Simulation summary

Task: estimate the DFT (PBEsol) result for tetragonal TaRuRhAl in P4mm.
Answer: K_0 235 GPa

Q: What does DFT (PBE) give for cubic Cs₃KCl₄ in Pm3̄m?
A: The K_0 is 13 GPa.

Q: What does DFT (PBEsol) give for 2H-carborundum?
A: The K_0 is 222 GPa.
When SiC (phase not stated) is measured, the bulk modulus is 221 GPa.

Task: estimate the PET-OMat-S (machine-learned potential) result for rhombohedral TiCrC₂ in R3̄m.
Answer: K_0 232 GPa

Q: What does PET-OMAD-S (machine-learned potential) give for cubic Sc₃BSn in Pm3̄m?
A: The K_0 is 84 GPa.

Task: estimate the DFT (PBEsol) result for delta-Pd2Al3 in P-3m1.
Answer: K_0 141 GPa

Q: What does PET-OMAD-S (machine-learned potential) give for cubic PdAl in P2₁3?
A: The K_0 is 151 GPa.

Task: estimate the DFT (PBEsol) result for bromargyrite (silver monobromide).
Answer: K_0 53 GPa
When it is measured, the bulk modulus is 40.5 GPa (rock salt, single crystal, 300 K, adiabatic, from single-crystal elastic constants, ultrasonic pulse).

Task: estimate the r2SCAN meta-GGA result for B1 lanthanum monoarsenide.
Answer: K_0 70 GPa
In the lab, it shows a bulk modulus of 92 GPa.

Task: estimate the PET-OMAD-S (machine-learned potential) result for tetragonal Mg₂AgAuSb₂ in P4̄m2.
Answer: K_0 66 GPa

Task: estimate the DFT (PBEsol) result for β-trilithium antimonide (under uniaxial strain of +0.8% in the [110] direction).
Answer: K_0 33 GPa

Task: estimate the DFT (PBEsol) result for tetragonal La₂Bi in I4/mmm.
Answer: K_0 53 GPa

Task: estimate the DFT (PBEsol) result for HfZrSi2O8 in I-4m2.
Answer: K_0 228 GPa

Q: What does PET-OMAD-S (machine-learned potential) give for tetragonal IrCu in P4/mmm?
A: The K_0 is 234 GPa.

Task: estimate the DFT-LDA result for trigonal Pb₂CdSTe₂ in P3̄m1.
Answer: K_0 58 GPa

Q: What does GFN1-xTB (tight binding) give for WSi3C4 in P3m1?
A: The K_0 is 189 GPa.